Simulation summary

| crystal | symmetry | system | method | remark | result |
|---|---|---|---|---|---|
| tetragonal CoFeSn4 | I422, no. 97 | (100) facet, 9.5 Å film | r²SCAN | doubtful | surface formation energy 0.73 J/m^2 |
| trigonal Ge7SiSn8 | P3m1, no. 156 | neutral native tin interstitial (Sn_i), 48-atom cell, from the pure elements | DFT-LDA | doubtful: it includes the strain energy of another functional's geometry | defect formation enthalpy ΔH_f 1.85 eV |
| trigonal CHo2N2O2 | P-3m1, no. 164 | - | GGA-PBEsol | - | length of lattice vector a 3.680 Å; length of lattice vector c 8.086 Å; crystallographic density D_x 7.039 g/cm3; mean nearest-neighbor separation 1.792 Å; average N nearest-neighbor distance 1.233 Å |
| rhombohedral AgCu8 | R-3, no. 148 | - | SG4 | doubtful: it includes the strain energy of another functional's geometry | formation energy from the elements 0.05 eV atom⁻¹ |